Simulation summary

According to SevenNet-0 (machine-learned potential), SnGeO4 (space group P2) has an average volume per atom of 17.0 Å³ per atom.
According to DFT (PBE), a substitutional selenium impurity at the chlorine site in trigonal lanthanum chloride (LaCl$_{3}$) (space group P$\bar{3}$) (substituted fraction x = 1/18) has a net spin magnetisation per cell of 1 μ_B and a highest spin magnetic moment among all atomic sites of 0.601 μ_B.
At the DFT (PBE) level, monoclinic In$_{2}$Ga$_{3}$AlP$_{6}$ (space group Cm) shows an E$_{form}$ of -0.37 eV per atom.
At the LAK level, a substitutional nitrogen impurity at the oxygen site (site 1 of 3) in orthorhombic Ti$_{3}$SnO$_{8}$ (space group Immm) (with 12.5% nitrogen) shows a net spin magnetisation per cell of 1 μ_B and a highest spin magnetic moment among all atomic sites of 0.610 μ_B.
At the r2SCAN meta-GGA level, tetragonal ordered ZrSi$_{0.5}$Ge$_{0.5}$O$_{4}$ (space group I$\bar{4}$) shows an average volume per atom of 10.2 Å³ per atom.
At the DFT (PBE) level, the (010) surface of FeB-type LaSi (space group Pnma) (4.0 Å film) shows a conduction band minimum below the vacuum level of 2.34 eV.
According to DFT (PBEsol), a neutral molybdenum vacancy (6-fold site) in tetragonal Mo$_{3}$B$_{2}$ (space group P4/mbm) (30-atom simulation cell) has a density of states within about 0.4 eV of the Fermi energy of 0.521 states/eV per atom.
According to DFT (PBEsol), a trigonal GaSc$_{2}$N$_{3}$(10$\bar{1}$0) slab (space group P$\bar{3}$m1) (5.5 Å thick film) has an E$_{vac}$ − E$_{VBM}$ of 5.38 eV.
At the HSE06 hybrid DFT level, GaVC₂(112̄0) (space group P6₃mc, no. 186) (8.3 Å slab) shows an E$_{vac}$ − E$_{VBM}$ of 4.88 eV.
According to DFT (PBE), a neutral H interstitial in GeSi5 (space group P3m1) (24-atom cell) has a largest displacement of a host atom of 0.540 Å.
According to HSE06@PBE, a 2D sheet of trigonal MoSeTe (space group P$\bar{3}$m1) (layer number N = 1) (remark: doubtful) has an E$_{vac}$ − E$_{VBM}$ of 4.89 eV.
According to DFT (PBEsol), a trigonal Ga$_{2}$AlN$_{3}$(11$\bar{2}$0) slab (space group P3m1) (7.9 Å thick film) has a mean nearest-neighbor separation of 1.873 Å, a distance between the top and bottom atomic planes of the slab of 6.464 Å and a closest atom–atom distance of 1.796 Å.
At the MS2 level, B1 lanthanum monotelluride shows a density of states within about 0.2 eV of the Fermi energy of 0.645 states/eV per atom and a Fermi-surface average of v$_{F}$ of 6.993 10⁵ m/s.
According to r2SCAN meta-GGA, trigonal TaSiC$_{2}$ (space group P3m1) has a density of states within about 0.4 eV of the Fermi energy of 0.266 states/eV per atom.
At the rigid-ion Morse (force field) level, a monoclinic ordered Ge$_{0.5}$Si$_{0.5}$O$_{2}$(001) slab (space group P2$_{1}$/c) (9.4 Å thick film) shows a surface formation energy of 2.06 J/m2.
At the PBE0@PBE level, InSe (space group R3m) shows a calculated minimum direct energy gap of 1.481 eV. Measurements on it find a smallest direct gap of 1.35 eV (rhombohedral).
According to PET-OMAD-S (machine-learned potential), the neutral indium self-interstitial in tetragonal In$_{6}$P$_{3}$As$_{2}$Sb (space group P$\bar{4}$m2) (24-atom supercell, referenced to the pure elements) has a defect formation energy of 1.56 eV.
According to DFT (PBEsol), a neutral Te interstitial in Li2Sr2CTe (space group Pmn21) (24-atom cell, from the pure elements) has a defect formation energy of -0.81 eV.
According to DFT (PBEsol), orthorhombic PdNiSi$_{2}$ (space group Pmn2$_{1}$) has a B$_{0}$ of 176 GPa.
At the DFT (PBEsol) level, an orthorhombic Si$_{3}$CGe$_{2}$(100) slab (space group Imm2) (9.0 Å thick film) shows a mean nearest-neighbor separation of 2.046 Å, a distance between the top and bottom atomic planes of the slab of 8.115 Å and a closest atom–atom distance of 1.797 Å.
According to PET-OMat-S (machine-learned potential), Cd substituting for Al (next to 12 Al) in ZnAl2 (space group P-3m1) (1 in 16) has an energy of substitution of 0.61 eV.
At the PET-MAD-S 1.6 (machine-learned potential) level, a neutral Sb-on-Ga antisite (site 4 of 4) in Ga4Al3Sb7 (space group Cm) (42-atom cell, from the pure elements) shows a defect formation energy of 1.61 eV.
According to DFT-LDA, a neutral molybdenum vacancy in trigonal TaMoS$_{2}$Se$_{2}$ (space group P3m1) (24-atom simulation cell) has a density of states within about 0.4 eV of the Fermi energy of 0.661 states/eV per atom.
According to DFT (PBEsol), Cu substituting for Ni in Co3NiSi8 (space group I4/mmm) (1 in 4) has a density of states within about 0.4 eV of the Fermi energy of 0.250 states/eV per atom.
According to DFT (PBE), a trigonal GeSi$_{3}$C$_{3}$Sn(11$\bar{2}$0) slab (space group P3m1) (5.0 Å thick film) (remark: doubtful: it includes the strain energy of another functional's geometry) has a surface formation energy of 1.08 J/m2.
According to DFT-LDA, zirconium carbosulfide MAX phase (space group P6$_{3}$/mmc) has a density of states within about 0.4 eV of the Fermi energy of 0.198 states/eV per atom.
At the PET-OMat-S+D3(BJ) (machine-learned potential) level, CuZn2ScS4 (space group I-42m) shows an average volume per atom of 19.9 Å³ per atom.
At the HSE06@PBE level, LiAlC2O6 (space group R-3) shows a calculated widest gap in the density of states around E$_{F}$ of 6.907 eV and a calculated energy of the lowest unoccupied state relative to the highest occupied state of 6.907 eV.
At the r2SCAN meta-GGA level, a substitutional lead impurity at the tin site in triclinic CuSnF$_{6}$ (space group P$\bar{1}$) (substituted fraction x = 1/4) shows a calculated widest gap in the density of states around E$_{F}$ of 1.585 eV and a calculated energy of the lowest unoccupied state relative to the highest occupied state of 0.610 eV.
At the DFT (PBEsol) level, the (110) surface of WMo2 (space group I4/mmm) (11.1 Å film) shows a workfunction of 4.67 eV.
At the DFT-LDA level, orthorhombic Ni$_{6}$CuIn$_{5}$ (space group Pmm2) shows a density of states within about 0.4 eV of the Fermi energy of 0.517 states/eV per atom.
At the DFT-LDA level, a substitutional mercury impurity at the aluminum site in hexagonal Ti$_{4}$AlGeC$_{2}$ (space group P$\bar{6}$m2) ((0001) biaxial strain ε$_{∥}$ = -1.2% (ordered-cell indexing), 1 of 4 sublattice sites) shows a density of states within about 0.4 eV of the Fermi energy of 0.419 states/eV per atom.